When C12H18F12FeN6Sb2 (space group R-3, #148) is calculated with r2SCAN+rVV10, the average Bader charge of Fe is 1.46 e, the average Bader charge of Sb is 3.39 e, the average Bader charge of C is 0.52 e, the average Bader charge of N is -1.36 e, the average Bader charge of H is 0.13 e and the average Bader charge of F is -0.73 e.

We ran r²SCAN on europium disilicide (space group P6/mmm, #191) and found that its average Bader charge of Eu is 1.25 e and its average Bader charge of Si is -0.62 e.

When Ca(BF4)2 (space group R-3) is calculated with r2SCAN+rVV10, the average Bader charge of Ca is 1.77 e, the average Bader charge of B is 2.53 e and the average Bader charge of F is -0.85 e.

We ran r2SCAN+U on TiCrF6 (space group I4/mmm, #139) and found that its average Bader charge of Cr is 1.71 e, its average Bader charge of Ti is 2.59 e and its average Bader charge of F is -0.72 e.

We ran r²SCAN on In16Co3Y4 (space group P4/mmm, #123) and found that its average Bader charge of Y is 1.50 e, its average Bader charge of Co is -0.48 e and its average Bader charge of In is -0.28 e.

We ran r2SCAN+U on VNiTl2F6 (space group Fm-3m, #225) and found that its average Bader charge of Tl is 0.88 e, its average Bader charge of Ni is 1.51 e, its average Bader charge of V is 1.63 e and its average Bader charge of F is -0.82 e.

When IrSc6Te2 (space group P-62m, #189) is calculated with r²SCAN, the average Bader charge of Sc is 1.27 e, the average Bader charge of Ir is -3.77 e and the average Bader charge of Te is -1.92 e.

We ran r2SCAN+rVV10 on Rb2MnSe3 (space group Cmcm) and found that its average Bader charge of Rb is 0.81 e, its average Bader charge of Mn is 1.11 e and its average Bader charge of Se is -0.91 e.

When NaB15 (space group I212121, #24) is calculated with r²SCAN, the average Bader charge of Na is 0.85 e and the average Bader charge of B is -0.06 e.

When Mo2TiC2 (space group C2/c, #15) is calculated with r²SCAN, the average Bader charge of Ti is 1.56 e, the average Bader charge of Mo is 0.89 e and the average Bader charge of C is -1.67 e.

When MoV4 (space group R-3m, #166) is calculated with r²SCAN, the average Bader charge of V is 0.29 e and the average Bader charge of Mo is -1.15 e.

When ordered K1.5Na0.5USe3 (space group C2/m, #12) is calculated with r2SCAN+rVV10, the average Bader charge of K is 0.80 e, the average Bader charge of Na is 0.86 e, the average Bader charge of U is 1.98 e and the average Bader charge of Se is -1.20 e.

We ran r2SCAN+rVV10 on C11H12Cl3NO3 (space group P-1, #2) and found that its average Bader charge of C is 0.34 e, its average Bader charge of H is 0.15 e, its average Bader charge of O is -1.21 e, its average Bader charge of N is -1.33 e and its average Bader charge of Cl is -0.18 e.

When La8GeP5 (space group I-4, #82) is calculated with r2SCAN+rVV10, the average Bader charge of La is 1.37 e, the average Bader charge of Ge is -1.81 e and the average Bader charge of P is -1.82 e.

When Nb2Sc5C5 (space group C2/m, #12) is calculated with r²SCAN, the average Bader charge of Sc is 1.57 e, the average Bader charge of Nb is 1.34 e and the average Bader charge of C is -2.11 e.

We ran r2SCAN+rVV10 on manganese bismuth selenide (space group C2/m, #12) and found that its average Bader charge of Bi is 1.14 e, its average Bader charge of Mn is 1.18 e and its average Bader charge of Se is -0.86 e.

When Pt2Pd5Ni2 (space group C2/m, #12) is calculated with r²SCAN, the average Bader charge of Ni is 0.45 e, the average Bader charge of Pd is -0.05 e and the average Bader charge of Pt is -0.33 e.

We ran r2SCAN+rVV10 on VPd3Te4 (space group R3m, #160) and found that its average Bader charge of Pd is -0.26 e, its average Bader charge of V is 1.15 e and its average Bader charge of Te is -0.09 e.

When C14H40N12O12Pt2 (space group P-1, #2) is calculated with r2SCAN+rVV10, the average Bader charge of Pt is 0.69 e, the average Bader charge of C is 0.22 e, the average Bader charge of O is -0.59 e, the average Bader charge of N is -0.42 e and the average Bader charge of H is 0.19 e.

When PtIr2W2B5 (space group Imm2, #44) is calculated with r²SCAN, the average Bader charge of W is 1.23 e, the average Bader charge of Ir is -0.45 e, the average Bader charge of Pt is -0.70 e and the average Bader charge of B is -0.17 e.

We ran r²SCAN on Pd6MgSb2 (space group P-62m, #189) and found that its average Bader charge of Mg is 1.58 e, its average Bader charge of Pd is -0.44 e and its average Bader charge of Sb is 0.52 e.

We ran r2SCAN+U on β-sodium titanium pyrophosphate and found that its average Bader charge of Na is 0.91 e, its average Bader charge of Ti is 2.18 e, its average Bader charge of P is 3.89 e and its average Bader charge of O is -1.55 e.

When Eu3P6O6N8 (space group P-3, #147) is calculated with r²SCAN, the average Bader charge of Eu is 1.67 e, the average Bader charge of P is 3.70 e, the average Bader charge of O is -1.57 e and the average Bader charge of N is -2.22 e.

When Zr2N2Se (space group P-3m1) is calculated with r²SCAN, the average Bader charge of Zr is 2.31 e, the average Bader charge of N is -1.69 e and the average Bader charge of Se is -1.22 e.

We ran r²SCAN on ZnNi3Sr2As4 (space group P-4m2, #115) and found that its average Bader charge of Sr is 1.38 e, its average Bader charge of Ni is -0.10 e, its average Bader charge of Zn is 0.43 e and its average Bader charge of As is -0.72 e.

We ran r²SCAN on NiCeC2 (space group Amm2, #38) and found that its average Bader charge of Ce is 1.67 e, its average Bader charge of Ni is 0.14 e and its average Bader charge of C is -0.91 e.

We ran r²SCAN on CsCl-type TcTi and found that its average Bader charge of Ti is 1.28 e and its average Bader charge of Tc is -1.28 e.

We ran r²SCAN on Ga4Pt4Y3 (space group Immm, #71) and found that its average Bader charge of Y is 1.79 e, its average Bader charge of Pt is -1.65 e and its average Bader charge of Ga is 0.30 e.

When PdPtTe3 (space group R-3) is calculated with r2SCAN+rVV10, the average Bader charge of Pd is -0.14 e, the average Bader charge of Pt is -0.43 e and the average Bader charge of Te is 0.19 e.

When AuLaSrS3 (space group Cmcm, #63) is calculated with r²SCAN, the average Bader charge of Sr is 1.57 e, the average Bader charge of La is 1.89 e, the average Bader charge of Au is -0.11 e and the average Bader charge of S is -1.12 e.

We ran r2SCAN+rVV10 on HgAs (space group R-3m, #166) and found that its average Bader charge of Hg is 0.00 e and its average Bader charge of As is 0.00 e.

When Rh4ScY2Ge3 (space group P-4m2, #115) is calculated with r²SCAN, the average Bader charge of Y is 1.77 e, the average Bader charge of Sc is 1.49 e, the average Bader charge of Rh is -1.08 e and the average Bader charge of Ge is -0.24 e.